DFT results

crystal & space group & method & remark & result \\
\hline
N6 Sc5 Zr1 & C2/m & MACE-MPA-0 (machine-learned potential) & - & polycrystalline shear modulus in the Voigt-Reuss-Hill approximation 167.1 GPa; Hill-averaged Young's modulus 394.4 GPa; Poisson's ratio (Hill) 0.180; polycrystalline longitudinal elastic wave velocity v$_{l}$ 9.464 km/s; aggregate shear-wave velocity V$_{S}$ 5.913 km/s; Debye temperature from elastic wave velocities 857.2 K \\
Ag2 Ge1 Hg1 S3 Te1 & Cm & PET-OMAD-S (machine-learned potential) & - & polycrystalline shear modulus in the Voigt-Reuss-Hill approximation 15.53 GPa; Hill-averaged Young's modulus 42.01 GPa; Poisson's ratio (Hill) 0.352; polycrystalline longitudinal elastic wave velocity v$_{l}$ 3.331 km/s; aggregate shear-wave velocity V$_{S}$ 1.590 km/s; Debye temperature from elastic wave velocities 184.3 K \\
Al4 O12 Ti1 Zr2 & R-3 & SevenNet-l3i5 (machine-learned potential) & - & polycrystalline shear modulus in the Voigt-Reuss-Hill approximation 104.7 GPa; Hill-averaged Young's modulus 269.2 GPa; stiffness matrix element C11 364.8 GPa; stiffness matrix element C12 161.7 GPa; stiffness matrix element C13 130.5 GPa; stiffness matrix element C33 313.4 GPa \\
fcc NpH$_{2}$ & - & MACE-MPA-0 (machine-learned potential) & not the ground state & polycrystalline shear modulus in the Voigt-Reuss-Hill approximation 14.78 GPa; Hill-averaged Young's modulus 40.75 GPa; stiffness matrix element C11 67.85 GPa; stiffness matrix element C12 49.90 GPa; stiffness matrix element C44 20.64 GPa; Poisson's ratio (Hill) 0.379 \\
C2 Mo1 N2 Zr3 & Cm & SevenNet-l3i5 (machine-learned potential) & - & polycrystalline shear modulus in the Voigt-Reuss-Hill approximation 111.7 GPa; Hill-averaged Young's modulus 289.9 GPa; Poisson's ratio (Hill) 0.298; polycrystalline longitudinal elastic wave velocity v$_{l}$ 7.350 km/s; aggregate shear-wave velocity V$_{S}$ 3.942 km/s; Debye temperature from elastic wave velocities 569.6 K \\
Hf2MoO6 & C2/m & GGA-PBEsol & - & polycrystalline shear modulus in the Voigt-Reuss-Hill approximation 106.4 GPa; Hill-averaged Young's modulus 278.1 GPa; Poisson's ratio (Hill) 0.306 \\
CsSbF4 & C2 & SevenNet-0+D3(BJ) (machine-learned potential) & - & polycrystalline shear modulus in the Voigt-Reuss-Hill approximation 6.27 GPa; Hill-averaged Young's modulus 16.70 GPa; Poisson's ratio (Hill) 0.331; polycrystalline longitudinal elastic wave velocity v$_{l}$ 2.433 km/s; aggregate shear-wave velocity V$_{S}$ 1.223 km/s; Debye temperature from elastic wave velocities 146.2 K \\
MgZnHg2SeTe3 & Pmm2 & GGA-PBEsol & - & polycrystalline shear modulus in the Voigt-Reuss-Hill approximation 15.56 GPa; Hill-averaged Young's modulus 41.81 GPa; max. Γ phonon freq. (computed cell) 275.5 cm⁻¹; ΔE$_{mix}$ vs. Pmm2 MgZn$_{3}$SeTe$_{3}$ and Pmm2 MgHg$_{3}$SeTe$_{3}$ 7.133 meV atom⁻¹; Poisson's ratio (Hill) 0.343; polycrystalline longitudinal elastic wave velocity v$_{l}$ 3.191 km/s \\
Ge2 N2 S1 & Cmc2$_{1}$ & SevenNet-0 (machine-learned potential) & - & polycrystalline shear modulus in the Voigt-Reuss-Hill approximation 38.93 GPa; Hill-averaged Young's modulus 96.78 GPa; max. Γ phonon freq. (computed cell) 750.0 cm⁻¹; Poisson's ratio (Hill) 0.243; polycrystalline longitudinal elastic wave velocity v$_{l}$ 5.209 km/s; aggregate shear-wave velocity V$_{S}$ 3.035 km/s \\
Co1 Fe3 Ni1 & P4mm & SevenNet-0 (machine-learned potential) & - & polycrystalline shear modulus in the Voigt-Reuss-Hill approximation 42.09 GPa; Hill-averaged Young's modulus 115.6 GPa; stiffness matrix element C11 251.6 GPa; stiffness matrix element C12 55.03 GPa; stiffness matrix element C13 142.0 GPa; stiffness matrix element C33 194.8 GPa \\
At1 C2 Ca2 & C2/c & PET-MAD-S 1.6 (machine-learned potential) & - & polycrystalline shear modulus in the Voigt-Reuss-Hill approximation 21.03 GPa; Hill-averaged Young's modulus 52.32 GPa; Poisson's ratio (Hill) 0.244; polycrystalline longitudinal elastic wave velocity v$_{l}$ 3.735 km/s; aggregate shear-wave velocity V$_{S}$ 2.173 km/s; Debye temperature from elastic wave velocities 250.8 K \\
Ag3 Al4 Cu2 & Fmm2 & PET-OMat-S (machine-learned potential) & - & polycrystalline shear modulus in the Voigt-Reuss-Hill approximation 26.60 GPa; Hill-averaged Young's modulus 73.05 GPa; max. Γ phonon freq. (computed cell) 280.7 cm⁻¹; ΔE$_{mix}$ vs. I4/mmm Cu$_{5}$Al$_{4}$ and I4/mmm Ag$_{5}$Al$_{4}$ 40.73 meV atom⁻¹; Poisson's ratio (Hill) 0.373; polycrystalline longitudinal elastic wave velocity v$_{l}$ 4.440 km/s \\
Cl2 Hg1 O2 Sn2 & C2/m & GGA-PBEsol & - & polycrystalline shear modulus in the Voigt-Reuss-Hill approximation 11.79 GPa; Hill-averaged Young's modulus 30.68 GPa; max. Γ phonon freq. (computed cell) 490.4 cm⁻¹; Poisson's ratio (Hill) 0.301; polycrystalline longitudinal elastic wave velocity v$_{l}$ 2.615 km/s; aggregate shear-wave velocity V$_{S}$ 1.395 km/s \\
Pt1 Si2 V2 & P4/mbm & SevenNet-l3i5 (machine-learned potential) & - & polycrystalline shear modulus in the Voigt-Reuss-Hill approximation 58.57 GPa; Hill-averaged Young's modulus 160.0 GPa; stiffness matrix element C11 321.0 GPa; stiffness matrix element C12 187.8 GPa; stiffness matrix element C13 173.6 GPa; stiffness matrix element C33 188.2 GPa \\
HfZrMoZn & F-43m & PET-OMAD-S (machine-learned potential) & - & polycrystalline shear modulus in the Voigt-Reuss-Hill approximation 43.65 GPa; Hill-averaged Young's modulus 118.5 GPa; stiffness matrix element C11 174.7 GPa; stiffness matrix element C12 119.7 GPa; stiffness matrix element C44 59.54 GPa; Poisson's ratio (Hill) 0.357 \\
Nb5Pd2 & I4/mmm & PET-OMat-S (machine-learned potential) & - & polycrystalline shear modulus in the Voigt-Reuss-Hill approximation 30.24 GPa; Hill-averaged Young's modulus 85.72 GPa; stiffness matrix element C11 224.6 GPa; stiffness matrix element C12 165.8 GPa; stiffness matrix element C13 134.8 GPa; stiffness matrix element C33 241.1 GPa \\